Relaxed structures from a DFT study of these cases:
- MoCl5 adsorbed on β-Si3N4(0001) with 6.0 Cl and 6.0 NH per nm²
- the reaction MoCl5 → MoCl4(Cl)* + Cl* (in which the surface's Si-Cl bond parts, with what it took from the surface in brackets) on β-Si3N4(0001) with 6.0 Cl and 6.0 NH per nm²

They can include metastable forms and reference structures, such as a clean host or a free molecule. Learned potentials proposed many of the starting structures, and made any amorphous part.

A slab (Cl14H27MoN60Si45, net moment 1 μB), relaxed in r2SCAN+rVV10 with the first 60 atoms held:
147
Lattice="13.1581 0 0 -6.5791 11.3953 0 0 0 27.5" pbc="T T F"
H 10.907 0.976 6
H 6.859 1.361 6
H 1.971 1.461 6
H 4.328 4.775 6
H 0.28 5.159 6
H 8.55 5.26 6
H -2.251 8.573 6
H 6.859 8.958 6
H 1.971 9.058 6
H 4.546 1.866 6.36
H -0.657 2.727 6.36
H 9.268 3.005 6.359
H -2.033 5.664 6.36
H 5.922 6.525 6.36
H 2.69 6.803 6.359
H 4.546 9.463 6.36
H -0.657 10.323 6.36
H -3.89 10.602 6.359
N 8.772 0 7.197
Si 10.487 0.212 7.197
Si 7.731 1.378 7.197
Si 1.52 2.207 7.197
N -0.203 2.392 7.197
N 4.609 2.426 7.197
N 8.752 2.779 7.197
N 2.193 3.798 7.197
Si 3.908 4.011 7.197
Si 1.152 5.177 7.197
Si 8.099 6.006 7.197
N -1.97 6.225 7.197
N 6.376 6.19 7.197
N 2.173 6.577 7.197
N -4.386 7.597 7.197
Si -2.672 7.809 7.197
Si 7.731 8.975 7.197
Si 1.52 9.804 7.197
N -0.203 9.989 7.197
N 4.609 10.023 7.197
N -4.406 10.375 7.197
N 4.386 0 8.649
N 10.985 1.02 8.649
N 1.97 1.372 8.649
N 6.782 1.406 8.649
Si 5.059 1.591 8.649
Si -1.152 2.42 8.649
Si 9.251 3.586 8.649
N -2.193 3.798 8.649
N 4.406 4.818 8.649
N 0.203 5.205 8.649
N 8.549 5.171 8.649
Si -1.52 5.39 8.649
Si 5.427 6.218 8.649
Si 2.672 7.384 8.649
N 4.386 7.597 8.649
N -2.173 8.617 8.649
N 1.97 8.969 8.649
N 6.782 9.003 8.649
Si 5.059 9.188 8.649
Si -1.152 10.017 8.649
Si -3.908 11.183 8.649
N 8.772 0 10.105
Si 10.488 0.206 10.099
Si 7.735 1.384 10.098
Si 1.512 2.209 10.099
N -0.214 2.389 10.098
N 4.618 2.418 10.098
N 8.754 2.79 10.098
N 2.193 3.798 10.106
Si 3.91 4.003 10.098
Si 1.157 5.182 10.095
Si 8.092 6.007 10.099
N -1.963 6.217 10.097
N 6.365 6.187 10.098
N 2.177 6.587 10.097
N -4.387 7.597 10.106
Si -2.67 7.803 10.099
Si 7.736 8.981 10.099
Si 1.512 9.806 10.098
N -0.214 9.986 10.098
N 4.617 10.015 10.098
N -4.403 10.387 10.098
N 0.205 5.188 11.546
N 4.386 0 11.648
N 10.968 1.025 11.551
N 1.983 1.384 11.552
N 6.785 1.389 11.551
Si 5.069 1.587 11.558
Si -1.16 2.412 11.559
Si 9.248 3.596 11.558
N 10.964 3.797 11.648
N 4.39 4.824 11.551
N 8.561 5.181 11.551
Si -1.512 5.385 11.556
Si 5.42 6.211 11.557
Si 2.671 7.396 11.556
N 4.387 7.597 11.647
N -2.189 8.622 11.551
N 1.982 8.98 11.55
N 6.786 8.987 11.551
Si 5.069 9.185 11.558
Si -1.16 10.01 11.558
Si -3.909 11.194 11.558
N -0.141 2.393 12.924
N 4.579 2.48 12.923
N 8.721 2.724 12.923
N 6.438 6.191 12.922
N -2.009 6.276 12.918
N 2.144 6.522 12.92
N -0.142 9.988 12.923
N 4.577 10.076 12.922
N -4.437 10.323 12.924
Si 10.463 0.219 12.993
Si 7.734 1.355 12.994
Si 1.537 2.22 12.996
Si 3.888 4.019 12.994
Si 1.162 5.152 12.979
Si 8.116 6.021 12.993
Si -2.694 7.817 12.994
Si 7.734 8.954 12.994
Si 1.536 9.817 12.994
N 2.194 3.798 13.063
N -4.387 7.598 13.061
N 2.192 11.394 13.06
H 4.576 1.951 13.786
H -0.6 2.644 13.791
H 9.178 2.987 13.786
H -2.037 5.741 13.777
H 5.981 6.46 13.785
H 2.603 6.78 13.784
H 4.577 9.548 13.786
H -0.6 10.245 13.788
H -3.98 10.587 13.787
Cl 10.963 1.1 14.795
Cl 6.722 1.349 14.797
Cl 2.047 1.353 14.801
Cl 4.388 4.902 14.794
Cl 8.631 5.147 14.796
Cl 0.114 5.159 14.767
Cl -2.187 8.685 14.801
Cl 2.043 8.94 14.796
Cl 6.722 8.949 14.797
Cl -0.474 2.77 17.462
Cl -1.923 5.512 17.542
Cl 2.255 4.214 17.709
Cl 0.807 6.957 17.834
Mo 0.133 4.821 18.264
Cl -0.001 4.663 20.44

A slab (Cl14H27MoN60Si45, net moment 1 μB), relaxed in r2SCAN+rVV10 with the first 60 atoms held:
147
Lattice="13.1581 0 0 -6.5791 11.3953 0 0 0 27.5" pbc="T T F"
H 10.907 0.976 6
H 6.859 1.361 6
H 1.971 1.461 6
H 4.328 4.775 6
H 0.28 5.159 6
H 8.55 5.26 6
H -2.251 8.573 6
H 6.859 8.958 6
H 1.971 9.058 6
H 4.546 1.866 6.36
H -0.657 2.727 6.36
H 9.268 3.005 6.359
H -2.033 5.664 6.36
H 5.922 6.525 6.36
H 2.69 6.803 6.359
H 4.546 9.463 6.36
H -0.657 10.323 6.36
H -3.89 10.602 6.359
N 8.772 0 7.197
Si 10.487 0.212 7.197
Si 7.731 1.378 7.197
Si 1.52 2.207 7.197
N -0.203 2.392 7.197
N 4.609 2.426 7.197
N 8.752 2.779 7.197
N 2.193 3.798 7.197
Si 3.908 4.011 7.197
Si 1.152 5.177 7.197
Si 8.099 6.006 7.197
N -1.97 6.225 7.197
N 6.376 6.19 7.197
N 2.173 6.577 7.197
N -4.386 7.597 7.197
Si -2.672 7.809 7.197
Si 7.731 8.975 7.197
Si 1.52 9.804 7.197
N -0.203 9.989 7.197
N 4.609 10.023 7.197
N -4.406 10.375 7.197
N 4.386 0 8.649
N 10.985 1.02 8.649
N 1.97 1.372 8.649
N 6.782 1.406 8.649
Si 5.059 1.591 8.649
Si -1.152 2.42 8.649
Si 9.251 3.586 8.649
N -2.193 3.798 8.649
N 4.406 4.818 8.649
N 0.203 5.205 8.649
N 8.549 5.171 8.649
Si -1.52 5.39 8.649
Si 5.427 6.218 8.649
Si 2.672 7.384 8.649
N 4.386 7.597 8.649
N -2.173 8.617 8.649
N 1.97 8.969 8.649
N 6.782 9.003 8.649
Si 5.059 9.188 8.649
Si -1.152 10.017 8.649
Si -3.908 11.183 8.649
N 8.772 0 10.105
Si 10.489 0.205 10.098
Si 7.736 1.384 10.098
Si 1.513 2.209 10.098
N -0.215 2.388 10.098
N 4.617 2.419 10.098
N 8.755 2.79 10.098
N 2.193 3.799 10.105
Si 3.91 4.004 10.099
Si 1.157 5.182 10.098
Si 8.091 6.008 10.099
N -1.962 6.217 10.098
N 6.364 6.187 10.098
N 2.176 6.588 10.097
N -4.386 7.597 10.104
Si -2.67 7.802 10.098
Si 7.735 8.981 10.099
Si 1.512 9.806 10.096
N -0.214 9.986 10.097
N 4.618 10.015 10.098
N -4.404 10.387 10.097
N 1.982 8.98 11.547
N 4.386 0 11.645
N 10.969 1.025 11.551
N 1.982 1.383 11.55
N 6.786 1.39 11.551
Si 5.069 1.587 11.557
Si -1.16 2.413 11.558
Si 9.248 3.598 11.558
N -2.193 3.799 11.648
N 4.39 4.823 11.552
N 0.207 5.189 11.551
N 8.561 5.183 11.552
Si -1.51 5.386 11.558
Si 5.419 6.211 11.559
Si 2.67 7.394 11.557
N 4.386 7.597 11.648
N -2.189 8.622 11.55
N 6.786 8.987 11.551
Si 5.07 9.184 11.558
Si -1.161 10.01 11.555
Si -3.909 11.194 11.556
N -0.142 2.392 12.922
N 4.578 2.478 12.922
N 8.721 2.725 12.923
N 6.437 6.192 12.925
N -2.001 6.279 12.922
N 2.145 6.521 12.922
N -0.142 9.993 12.919
N 4.577 10.075 12.924
N -4.433 10.322 12.921
Si 10.465 0.219 12.992
Si 7.735 1.357 12.993
Si 1.537 2.221 12.993
Si 3.887 4.017 12.995
Si 1.158 5.154 12.992
Si 8.116 6.022 12.994
Si -2.693 7.818 12.993
Si 7.736 8.955 12.994
Si 1.535 9.821 12.985
N 8.772 0.001 13.061
N 2.193 3.797 13.06
N -4.385 7.598 13.061
H 4.577 1.95 13.786
H -0.597 2.664 13.784
H 9.173 2.994 13.787
H -2.005 5.75 13.785
H 5.98 6.458 13.788
H 2.62 6.769 13.782
H 4.579 9.547 13.788
H -0.598 10.255 13.784
H -3.978 10.588 13.785
Cl 10.967 1.099 14.798
Cl 2.046 1.348 14.797
Cl 6.727 1.35 14.8
Cl 4.384 4.895 14.796
Cl 0.144 5.149 14.797
Cl 8.628 5.148 14.798
Cl -2.187 8.694 14.797
Cl 2.044 8.934 14.78
Cl 6.727 8.954 14.796
Cl 4.555 7.569 17.23
Cl 1.437 7.105 17.781
Cl 3.362 10.531 17.783
Mo 2.955 8.514 18.617
Cl 1.365 9.362 20.052
Cl 4.12 7.785 20.379

A slab (Cl14H27MoN60Si45, net moment 1 μB), relaxed in r2SCAN+rVV10 with the first 60 atoms held:
147
Lattice="13.1581 0 0 -6.5791 11.3953 0 0 0 27.5" pbc="T T F"
H 10.907 0.976 6
H 6.859 1.361 6
H 1.971 1.461 6
H 4.328 4.775 6
H 0.28 5.159 6
H 8.55 5.26 6
H -2.251 8.573 6
H 6.859 8.958 6
H 1.971 9.058 6
H 4.546 1.866 6.36
H -0.657 2.727 6.36
H 9.268 3.005 6.359
H -2.033 5.664 6.36
H 5.922 6.525 6.36
H 2.69 6.803 6.359
H 4.546 9.463 6.36
H -0.657 10.323 6.36
H -3.89 10.602 6.359
N 8.772 0 7.197
Si 10.487 0.212 7.197
Si 7.731 1.378 7.197
Si 1.52 2.207 7.197
N -0.203 2.392 7.197
N 4.609 2.426 7.197
N 8.752 2.779 7.197
N 2.193 3.798 7.197
Si 3.908 4.011 7.197
Si 1.152 5.177 7.197
Si 8.099 6.006 7.197
N -1.97 6.225 7.197
N 6.376 6.19 7.197
N 2.173 6.577 7.197
N -4.386 7.597 7.197
Si -2.672 7.809 7.197
Si 7.731 8.975 7.197
Si 1.52 9.804 7.197
N -0.203 9.989 7.197
N 4.609 10.023 7.197
N -4.406 10.375 7.197
N 4.386 0 8.649
N 10.985 1.02 8.649
N 1.97 1.372 8.649
N 6.782 1.406 8.649
Si 5.059 1.591 8.649
Si -1.152 2.42 8.649
Si 9.251 3.586 8.649
N -2.193 3.798 8.649
N 4.406 4.818 8.649
N 0.203 5.205 8.649
N 8.549 5.171 8.649
Si -1.52 5.39 8.649
Si 5.427 6.218 8.649
Si 2.672 7.384 8.649
N 4.386 7.597 8.649
N -2.173 8.617 8.649
N 1.97 8.969 8.649
N 6.782 9.003 8.649
Si 5.059 9.188 8.649
Si -1.152 10.017 8.649
Si -3.908 11.183 8.649
N 8.772 0 10.105
Si 10.488 0.205 10.098
Si 7.736 1.384 10.098
Si 1.512 2.21 10.095
N -0.215 2.389 10.097
N 4.617 2.418 10.098
N 8.755 2.79 10.098
N 2.193 3.799 10.106
Si 3.91 4.004 10.099
Si 1.157 5.183 10.098
Si 8.092 6.008 10.099
N -1.962 6.217 10.098
N 6.364 6.187 10.098
N 2.176 6.588 10.098
N -4.386 7.597 10.106
Si -2.669 7.803 10.099
Si 7.736 8.98 10.099
Si 1.513 9.806 10.098
N -0.214 9.985 10.098
N 4.618 10.016 10.098
N -4.404 10.386 10.096
N 1.983 1.383 11.545
N 4.387 0 11.647
N 10.968 1.025 11.551
N 6.786 1.389 11.551
Si 5.07 1.588 11.559
Si -1.162 2.413 11.556
Si 9.248 3.596 11.558
N -2.194 3.799 11.647
N 4.388 4.825 11.551
N 0.207 5.188 11.55
N 8.561 5.182 11.551
Si -1.51 5.386 11.557
Si 5.419 6.212 11.558
Si 2.67 7.395 11.558
N 4.386 7.597 11.648
N -2.189 8.622 11.551
N 1.983 8.981 11.551
N 6.786 8.987 11.552
Si 5.069 9.184 11.558
Si -1.159 10.009 11.558
Si -3.907 11.192 11.555
N -0.141 2.393 12.92
N 4.578 2.481 12.923
N 8.722 2.724 12.922
N 6.436 6.19 12.924
N -2.002 6.278 12.922
N 2.142 6.524 12.923
N -0.14 9.989 12.923
N 4.579 10.077 12.923
N -4.43 10.316 12.918
Si 10.466 0.221 12.994
Si 7.736 1.355 12.994
Si 1.536 2.228 12.978
Si 3.887 4.02 12.995
Si 1.154 5.157 12.993
Si 8.115 6.02 12.994
Si -2.694 7.817 12.993
Si 7.735 8.952 12.994
Si 1.539 9.819 12.994
N 8.774 0 13.06
N 2.193 3.8 13.062
N 8.771 7.595 13.061
H 4.593 1.959 13.791
H -0.594 2.661 13.785
H 9.179 2.988 13.786
H -2.005 5.749 13.785
H 5.979 6.454 13.788
H 2.6 6.787 13.786
H 4.586 9.552 13.788
H -0.597 10.254 13.786
H -3.949 10.556 13.776
Cl 10.973 1.098 14.796
Cl 2.057 1.319 14.765
Cl 6.722 1.347 14.796
Cl 4.383 4.894 14.801
Cl 0.14 5.147 14.794
Cl 8.626 5.145 14.798
Cl -2.193 8.698 14.795
Cl 2.049 8.946 14.797
Cl 6.731 8.959 14.801
Cl 4.361 2.032 17.484
Cl -3.766 10.742 17.516
Cl 1.692 3.581 17.748
Cl 0.136 0.892 17.78
Mo 2.295 1.445 18.261
Cl 2.461 1.369 20.44

A slab (Cl14H27MoN60Si45, net moment 1 μB), relaxed in r2SCAN+rVV10 with the first 60 atoms held:
147
Lattice="13.1581 0 0 -6.5791 11.3953 0 0 0 27.5" pbc="T T F"
H 10.907 0.976 6
H 6.859 1.361 6
H 1.971 1.461 6
H 4.328 4.775 6
H 0.28 5.159 6
H 8.55 5.26 6
H -2.251 8.573 6
H 6.859 8.958 6
H 1.971 9.058 6
H 4.546 1.866 6.36
H -0.657 2.727 6.36
H 9.268 3.005 6.359
H -2.033 5.664 6.36
H 5.922 6.525 6.36
H 2.69 6.803 6.359
H 4.546 9.463 6.36
H -0.657 10.323 6.36
H -3.89 10.602 6.359
N 8.772 0 7.197
Si 10.487 0.212 7.197
Si 7.731 1.378 7.197
Si 1.52 2.207 7.197
N -0.203 2.392 7.197
N 4.609 2.426 7.197
N 8.752 2.779 7.197
N 2.193 3.798 7.197
Si 3.908 4.011 7.197
Si 1.152 5.177 7.197
Si 8.099 6.006 7.197
N -1.97 6.225 7.197
N 6.376 6.19 7.197
N 2.173 6.577 7.197
N -4.386 7.597 7.197
Si -2.672 7.809 7.197
Si 7.731 8.975 7.197
Si 1.52 9.804 7.197
N -0.203 9.989 7.197
N 4.609 10.023 7.197
N -4.406 10.375 7.197
N 4.386 0 8.649
N 10.985 1.02 8.649
N 1.97 1.372 8.649
N 6.782 1.406 8.649
Si 5.059 1.591 8.649
Si -1.152 2.42 8.649
Si 9.251 3.586 8.649
N -2.193 3.798 8.649
N 4.406 4.818 8.649
N 0.203 5.205 8.649
N 8.549 5.171 8.649
Si -1.52 5.39 8.649
Si 5.427 6.218 8.649
Si 2.672 7.384 8.649
N 4.386 7.597 8.649
N -2.173 8.617 8.649
N 1.97 8.969 8.649
N 6.782 9.003 8.649
Si 5.059 9.188 8.649
Si -1.152 10.017 8.649
Si -3.908 11.183 8.649
N 8.772 0 10.106
Si 10.489 0.206 10.099
Si 7.735 1.384 10.098
Si 1.513 2.209 10.099
N -0.214 2.389 10.098
N 4.617 2.418 10.098
N 8.755 2.789 10.096
N 2.193 3.798 10.105
Si 3.909 4.004 10.098
Si 1.157 5.182 10.098
Si 8.091 6.008 10.095
N -1.962 6.217 10.098
N 6.364 6.188 10.097
N 2.177 6.588 10.098
N -4.386 7.597 10.106
Si -2.669 7.803 10.099
Si 7.736 8.981 10.099
Si 1.513 9.806 10.099
N -0.214 9.986 10.098
N 4.617 10.015 10.098
N -4.403 10.386 10.098
N 8.563 5.181 11.546
N 4.386 0 11.648
N 10.969 1.025 11.551
N 1.983 1.383 11.551
N 6.785 1.39 11.551
Si 5.069 1.587 11.558
Si -1.159 2.413 11.558
Si 9.25 3.595 11.556
N -2.192 3.798 11.648
N 4.39 4.824 11.55
N 0.207 5.188 11.551
Si -1.509 5.386 11.558
Si 5.418 6.212 11.556
Si 2.67 7.395 11.558
N 4.386 7.598 11.648
N -2.19 8.623 11.551
N 1.983 8.98 11.551
N 6.786 8.987 11.551
Si 5.069 9.185 11.558
Si -1.16 10.01 11.558
Si -3.909 11.193 11.558
N -0.141 2.392 12.923
N 4.579 2.48 12.922
N 8.726 2.72 12.918
N 6.438 6.192 12.92
N -2.002 6.278 12.923
N 2.144 6.523 12.922
N -0.141 9.989 12.923
N 4.579 10.078 12.923
N -4.437 10.322 12.923
Si 10.465 0.221 12.994
Si 7.735 1.355 12.993
Si 1.538 2.222 12.994
Si 3.887 4.019 12.993
Si 1.157 5.154 12.993
Si 8.116 6.027 12.979
Si -2.691 7.818 12.995
Si 7.734 8.954 12.994
Si 1.537 9.818 12.994
N 2.194 3.798 13.06
N -4.385 7.598 13.063
N 2.193 11.394 13.06
H 4.584 1.955 13.787
H -0.597 2.659 13.786
H 9.204 2.962 13.777
H -1.986 5.757 13.791
H 5.985 6.459 13.785
H 2.603 6.785 13.785
H 4.578 9.55 13.786
H -0.599 10.251 13.787
H -3.978 10.585 13.786
Cl 10.96 1.106 14.797
Cl 2.049 1.349 14.797
Cl 6.727 1.358 14.799
Cl 4.393 4.897 14.795
Cl 0.145 5.147 14.795
Cl 8.635 5.118 14.768
Cl -2.19 8.691 14.799
Cl 2.048 8.944 14.797
Cl 6.72 8.941 14.796
Cl -2.221 5.5 17.488
Cl 8.804 3.254 17.681
Cl 8.713 7.653 17.656
Cl 6.572 5.411 17.761
Mo 8.793 5.463 18.274
Cl 8.928 5.474 20.455

A slab (Cl14H27MoN60Si45, net moment 1 μB), relaxed in r2SCAN+rVV10 with the first 60 atoms held:
147
Lattice="13.1581 0 0 -6.5791 11.3953 0 0 0 27.5" pbc="T T F"
H 10.907 0.976 6
H 6.859 1.361 6
H 1.971 1.461 6
H 4.328 4.775 6
H 0.28 5.159 6
H 8.55 5.26 6
H -2.251 8.573 6
H 6.859 8.958 6
H 1.971 9.058 6
H 4.546 1.866 6.36
H -0.657 2.727 6.36
H 9.268 3.005 6.359
H -2.033 5.664 6.36
H 5.922 6.525 6.36
H 2.69 6.803 6.359
H 4.546 9.463 6.36
H -0.657 10.323 6.36
H -3.89 10.602 6.359
N 8.772 0 7.197
Si 10.487 0.212 7.197
Si 7.731 1.378 7.197
Si 1.52 2.207 7.197
N -0.203 2.392 7.197
N 4.609 2.426 7.197
N 8.752 2.779 7.197
N 2.193 3.798 7.197
Si 3.908 4.011 7.197
Si 1.152 5.177 7.197
Si 8.099 6.006 7.197
N -1.97 6.225 7.197
N 6.376 6.19 7.197
N 2.173 6.577 7.197
N -4.386 7.597 7.197
Si -2.672 7.809 7.197
Si 7.731 8.975 7.197
Si 1.52 9.804 7.197
N -0.203 9.989 7.197
N 4.609 10.023 7.197
N -4.406 10.375 7.197
N 4.386 0 8.649
N 10.985 1.02 8.649
N 1.97 1.372 8.649
N 6.782 1.406 8.649
Si 5.059 1.591 8.649
Si -1.152 2.42 8.649
Si 9.251 3.586 8.649
N -2.193 3.798 8.649
N 4.406 4.818 8.649
N 0.203 5.205 8.649
N 8.549 5.171 8.649
Si -1.52 5.39 8.649
Si 5.427 6.218 8.649
Si 2.672 7.384 8.649
N 4.386 7.597 8.649
N -2.173 8.617 8.649
N 1.97 8.969 8.649
N 6.782 9.003 8.649
Si 5.059 9.188 8.649
Si -1.152 10.017 8.649
Si -3.908 11.183 8.649
N 8.772 0 10.105
Si 10.489 0.206 10.099
Si 7.735 1.384 10.099
Si 1.512 2.209 10.099
N -0.214 2.389 10.098
N 4.617 2.419 10.098
N 8.754 2.79 10.097
N 2.193 3.799 10.105
Si 3.909 4.004 10.099
Si 1.157 5.182 10.098
Si 8.091 6.007 10.098
N -1.962 6.217 10.097
N 6.364 6.187 10.098
N 2.176 6.588 10.098
N -4.386 7.597 10.105
Si -2.67 7.802 10.095
Si 7.735 8.981 10.099
Si 1.513 9.806 10.099
N -0.214 9.986 10.097
N 4.618 10.015 10.098
N -4.404 10.387 10.098
N -2.19 8.624 11.545
N 4.385 0.001 11.648
N 10.969 1.025 11.551
N 1.982 1.384 11.551
N 6.786 1.391 11.551
Si 5.069 1.589 11.558
Si -1.16 2.413 11.558
Si 9.248 3.596 11.558
N -2.194 3.798 11.647
N 4.389 4.824 11.551
N 0.206 5.188 11.551
N 8.561 5.182 11.551
Si -1.51 5.384 11.556
Si 5.418 6.212 11.558
Si 2.669 7.395 11.558
N 4.386 7.597 11.648
N 1.982 8.98 11.551
N 6.786 8.985 11.552
Si 5.069 9.184 11.558
Si -1.16 10.012 11.556
Si -3.91 11.194 11.559
N -0.142 2.394 12.922
N 4.577 2.481 12.923
N 8.721 2.724 12.922
N 6.437 6.19 12.923
N -2.003 6.278 12.92
N 2.141 6.525 12.923
N -0.14 9.997 12.918
N 4.579 10.076 12.924
N -4.437 10.321 12.923
Si 10.466 0.22 12.994
Si 7.735 1.356 12.993
Si 1.537 2.224 12.993
Si 3.885 4.02 12.994
Si 1.155 5.156 12.994
Si 8.115 6.019 12.993
Si -2.698 7.814 12.979
Si 7.733 8.954 12.996
Si 1.538 9.82 12.994
N 8.773 0 13.061
N 2.192 3.801 13.06
N 8.77 7.596 13.062
H 4.575 1.953 13.786
H -0.599 2.658 13.786
H 9.182 2.986 13.785
H -2.005 5.753 13.785
H 5.98 6.455 13.786
H 2.594 6.792 13.787
H 4.58 9.549 13.788
H -0.59 10.287 13.777
H -3.991 10.594 13.791
Cl 10.968 1.099 14.797
Cl 6.721 1.346 14.796
Cl 2.05 1.351 14.795
Cl 4.386 4.899 14.797
Cl 8.63 5.145 14.794
Cl 0.142 5.156 14.797
Cl -2.17 8.716 14.766
Cl 2.035 8.946 14.801
Cl 6.729 8.948 14.801
Cl -3.954 10.466 17.511
Cl -0.859 10.255 17.573
Cl -4.132 7.382 17.692
Cl -1.044 7.175 17.895
Mo -2.521 8.868 18.297
Cl -2.601 9.054 20.474

A slab (Cl14H27MoN60Si45, net moment 1 μB), relaxed in r2SCAN+rVV10 with the first 60 atoms held:
147
Lattice="13.1581 0 0 -6.5791 11.3953 0 0 0 27.5" pbc="T T F"
H 10.907 0.976 6
H 6.859 1.361 6
H 1.971 1.461 6
H 4.328 4.775 6
H 0.28 5.159 6
H 8.55 5.26 6
H -2.251 8.573 6
H 6.859 8.958 6
H 1.971 9.058 6
H 4.546 1.866 6.36
H -0.657 2.727 6.36
H 9.268 3.005 6.359
H -2.033 5.664 6.36
H 5.922 6.525 6.36
H 2.69 6.803 6.359
H 4.546 9.463 6.36
H -0.657 10.323 6.36
H -3.89 10.602 6.359
N 8.772 0 7.197
Si 10.487 0.212 7.197
Si 7.731 1.378 7.197
Si 1.52 2.207 7.197
N -0.203 2.392 7.197
N 4.609 2.426 7.197
N 8.752 2.779 7.197
N 2.193 3.798 7.197
Si 3.908 4.011 7.197
Si 1.152 5.177 7.197
Si 8.099 6.006 7.197
N -1.97 6.225 7.197
N 6.376 6.19 7.197
N 2.173 6.577 7.197
N -4.386 7.597 7.197
Si -2.672 7.809 7.197
Si 7.731 8.975 7.197
Si 1.52 9.804 7.197
N -0.203 9.989 7.197
N 4.609 10.023 7.197
N -4.406 10.375 7.197
N 4.386 0 8.649
N 10.985 1.02 8.649
N 1.97 1.372 8.649
N 6.782 1.406 8.649
Si 5.059 1.591 8.649
Si -1.152 2.42 8.649
Si 9.251 3.586 8.649
N -2.193 3.798 8.649
N 4.406 4.818 8.649
N 0.203 5.205 8.649
N 8.549 5.171 8.649
Si -1.52 5.39 8.649
Si 5.427 6.218 8.649
Si 2.672 7.384 8.649
N 4.386 7.597 8.649
N -2.173 8.617 8.649
N 1.97 8.969 8.649
N 6.782 9.003 8.649
Si 5.059 9.188 8.649
Si -1.152 10.017 8.649
Si -3.908 11.183 8.649
N 8.772 0 10.104
Si 10.488 0.205 10.098
Si 7.736 1.384 10.098
Si 1.512 2.209 10.097
N -0.214 2.388 10.097
N 4.617 2.418 10.098
N 8.754 2.79 10.097
N 2.193 3.798 10.104
Si 3.909 4.004 10.098
Si 1.157 5.183 10.098
Si 8.092 6.008 10.098
N -1.962 6.217 10.097
N 6.364 6.187 10.098
N 2.176 6.588 10.098
N -4.386 7.597 10.105
Si -2.669 7.803 10.098
Si 7.736 8.981 10.098
Si 1.512 9.806 10.099
N -0.215 9.986 10.098
N 4.618 10.015 10.098
N -4.404 10.387 10.098
N 1.982 1.384 11.55
N 4.386 0 11.648
N 10.969 1.025 11.55
N 6.786 1.391 11.55
Si 5.07 1.587 11.558
Si -1.161 2.413 11.555
Si 9.249 3.597 11.556
N -2.193 3.798 11.643
N 4.389 4.824 11.551
N 0.207 5.188 11.55
N 8.561 5.182 11.55
Si -1.51 5.385 11.556
Si 5.419 6.212 11.558
Si 2.669 7.396 11.558
N 4.386 7.597 11.648
N -2.189 8.622 11.551
N 1.983 8.981 11.552
N 6.786 8.987 11.551
Si 5.069 9.185 11.558
Si -1.16 10.01 11.559
Si -3.909 11.193 11.558
N -0.144 2.396 12.92
N 4.576 2.479 12.924
N 8.725 2.725 12.92
N 6.437 6.19 12.922
N -2.003 6.274 12.92
N 2.142 6.524 12.923
N -0.142 9.992 12.924
N 4.579 10.077 12.923
N -4.435 10.321 12.924
Si 10.466 0.221 12.993
Si 7.737 1.357 12.991
Si 1.534 2.225 12.988
Si 3.885 4.018 12.992
Si 1.155 5.156 12.994
Si 8.116 6.02 12.993
Si -2.692 7.814 12.993
Si 7.737 8.952 12.992
Si 1.537 9.82 12.995
N 8.773 0 13.059
N 2.192 3.799 13.061
N -4.386 7.596 13.06
H 4.582 1.952 13.788
H -0.6 2.657 13.784
H 9.181 2.988 13.784
H -1.998 5.749 13.785
H 5.982 6.461 13.785
H 2.59 6.796 13.789
H 4.573 9.548 13.786
H -0.598 10.249 13.791
H -3.965 10.573 13.784
Cl 10.969 1.099 14.796
Cl 2.028 1.345 14.794
Cl 6.729 1.357 14.794
Cl 4.387 4.898 14.798
Cl 8.624 5.146 14.797
Cl 0.145 5.151 14.798
Cl -2.184 8.688 14.791
Cl 2.043 8.949 14.8
Cl 6.724 8.948 14.798
Cl 4.494 2.281 17.387
Cl -4.122 10.311 17.397
Cl -0.94 10.65 17.49
Mo 3.826 0.397 18.361
Cl 1.997 1.463 19.273
Cl -2.05 11.278 20.418
